Task: estimate the DFT (PBEsol) result for the (010) surface of TaNbMo2 (Cmm2) (6.9 Å film).
Answer: E$_{surf}$ 2.9 J m-2

Q: What does WC give for the (001) surface of PuSb (Fm-3m) (15.4 Å film) (remark: doubtful: it includes the strain energy of another functional's geometry)?
A: The E$_{surf}$ is 0.7 J m-2.

Task: estimate the PBEsol+SOC result for the rhombohedral ordered MgS$_{0.5}$Te$_{0.5}$ (11$\bar{2}$0) surface (No. 160) (12.8 Å film) (remark: doubtful: it includes the strain energy of another functional's geometry).
Answer: E$_{surf}$ 0.3 J m-2

Task: estimate the PET-MAD-S 1.6 (machine-learned potential) result for the orthorhombic BrI$_{2}$Li$_{3}$ (010) surface (No. 44) (13.1 Å film).
Answer: E$_{surf}$ 0.2 J m-2

Q: What does SevenNet-0 (machine-learned potential) give for the hexagonal CoCsF$_{3}$ (11$\bar{2}$0) surface (No. 194) (6.2 Å film)?
A: The E$_{surf}$ is 0.2 J m-2.

Task: estimate the DFT (r2SCAN) result for the rhombohedral Mo$_{2}$Ti$_{3}$ (0001) surface (No. 166) (9.1 Å film).
Answer: E$_{surf}$ 2.5 J m-2

Q: What does SevenNet-0 (machine-learned potential) give for the tetragonal AlFe$_{3}$ (100) surface (No. 139) (4.0 Å film)?
A: The E$_{surf}$ is 2.0 J m-2.

Task: estimate the hybrid DFT (HSE06) result for the tetragonal HfRb$_{4}$Te$_{4}$ (110) surface (No. 121) (5.2 Å film).
Answer: E$_{surf}$ 0.2 J m-2

Q: What does SevenNet-l3i5 (machine-learned potential) give for the (001) surface of SrRuPb2O6 (P21/c) (12.4 Å film)?
A: The E$_{surf}$ is 0.5 J m-2.

Task: estimate the PET-OMat-S (machine-learned potential) result for the perovskite NdO$_{3}$Sc (001) surface (11.1 Å film).
Answer: E$_{surf}$ 1.2 J m-2

Q: What does r2SCAN+D3(BJ) give for the (10-10) surface of BaPdO3 (P63mc) (9.8 Å film)?
A: The E$_{surf}$ is 0.7 J m-2.

Task: estimate the hybrid DFT (HSE06) result for the monoclinic ordered Pb$_{2}$CdS$_{1.5}$Se$_{1.5}$ (010) surface (No. 12) (12.4 Å film) (remark: doubtful: it includes the strain energy of another functional's geometry).
Answer: E$_{surf}$ 0.2 J m-2

Q: What does hybrid DFT (HSE06) give for the (10-10) surface of Y3Ag2Al (P-3m1) (4.4 Å film) (remark: doubtful: it includes the strain energy of another functional's geometry)?
A: The E$_{surf}$ is 1.1 J m-2.

Task: estimate the DFT (r2SCAN) result for the (11-20) surface of V4AuAsN2 (P-6m2) (6.0 Å film).
Answer: E$_{surf}$ 1.8 J m-2

Q: What does HSEsol give for the (100) surface of MgCdZn2O4 (I-4m2) (4.4 Å film) (remark: doubtful: it includes the strain energy of another functional's geometry)?
A: The E$_{surf}$ is 0.7 J m-2.

Task: estimate the hybrid DFT (HSE06) result for the tetragonal Mg$_{4}$SbSn (101) surface (No. 123) (3.9 Å film) (remark: doubtful: it includes the strain energy of another functional's geometry).
Answer: E$_{surf}$ 0.5 J m-2

Q: What does DFT (r2SCAN) give for the orthorhombic AlTi$_{4}$ (100) surface (No. 74) (6.6 Å film)?
A: The E$_{surf}$ is 2.1 J m-2.

Q: What does MACE-MPA-0 (machine-learned potential) give for the orthorhombic Ir$_{5}$Ru (100) surface (No. 65) (7.6 Å film)?
A: The E$_{surf}$ is 2.9 J m-2.

Task: estimate the DFT (PBEsol) result for the tetragonal Nb$_{4}$Sn$_{3}$ (101) surface (No. 139) (7.0 Å film).
Answer: E$_{surf}$ 1.9 J m-2

Q: What does HSE03 give for the (100) surface of Ba2MnO4 (I4/mmm) (9.8 Å film) (remark: not the ground state; doubtful: it includes the strain energy of another functional's geometry)?
A: The E$_{surf}$ is 1.0 J m-2.

Task: estimate the PET-MAD-S 1.6 (machine-learned potential) result for the tetragonal AtBaH (100) surface (No. 129) (9.4 Å film).
Answer: E$_{surf}$ 0.3 J m-2

Task: estimate the DFT (r2SCAN) result for the hexagonal MoN$_{2}$V (11$\bar{2}$0) surface (No. 187) (5.6 Å film).
Answer: E$_{surf}$ 2.8 J m-2

Task: estimate the HISS result for the tetragonal CaGa$_{2}$In$_{2}$ (100) surface (No. 139) (4.6 Å film) (remark: doubtful: it includes the strain energy of another functional's geometry).
Answer: E$_{surf}$ 0.6 J m-2

Q: What does rev-vdW-DF2 give for the (0001) surface of NbRu3 (P63/mmc) (8.7 Å film) (remark: doubtful: it includes the strain energy of another functional's geometry)?
A: The E$_{surf}$ is 2.5 J m-2.

Q: What does DFT (r2SCAN) give for the tetragonal Cu$_{8}$Ge (100) surface (No. 139) (11.4 Å film)?
A: The E$_{surf}$ is 1.6 J m-2.

Task: estimate the vdW-DF-C09 result for the tetragonal AgCu$_{2}$ (110) surface (No. 139) (3.8 Å film).
Answer: E$_{surf}$ 1.8 J m-2

Task: estimate the hybrid DFT (HSE06) result for the rhombohedral AuPd$_{2}$Pt (10$\bar{1}$0) surface (No. 166) (8.0 Å film) (remark: doubtful: it includes the strain energy of another functional's geometry).
Answer: E$_{surf}$ 1.5 J m-2

Task: estimate the hybrid DFT (HSE06) result for the tetragonal Ag$_{5}$ScY$_{4}$ (110) surface (No. 123) (9.9 Å film) (remark: doubtful: it includes the strain energy of another functional's geometry).
Answer: E$_{surf}$ 1.1 J m-2

Task: estimate the DFT (r2SCAN) result for the (001) surface of Ti5MnPt6 (Immm) (5.9 Å film) (remark: doubtful).
Answer: E$_{surf}$ 2.2 J m-2

Task: estimate the rMS-RPBEl result for the tetragonal As$_{2}$Pd$_{4}$Sc (001) surface (No. 136) (10.0 Å film) (remark: doubtful: it includes the strain energy of another functional's geometry).
Answer: E$_{surf}$ 1.2 J m-2

Task: estimate the DFT (PBEsol) result for the rhombohedral As$_{3}$In$_{5}$NSb (11$\bar{2}$0) surface (No. 160) (8.4 Å film).
Answer: E$_{surf}$ 0.3 J m-2

Q: What does DFT (r2SCAN) give for the trigonal Ag$_{2}$MgSrZn$_{2}$ (11$\bar{2}$0) surface (No. 164) (6.8 Å film)?
A: The E$_{surf}$ is 0.9 J m-2.